DFT results

At the r²SCAN level, Pd6CeSb (Fm-3m) shows an atomic volume of 17 Å3/atom.

At the r²SCAN level, monoclinic LaTaO4 (P21/c) shows a magnetic moment per atom of 0.0 μB per atom.